RuCoSi2 in No. 4, -2% biaxial strain in the (001) plane | DFT (PBEsol) | magnetization M: 0.0 μB/atom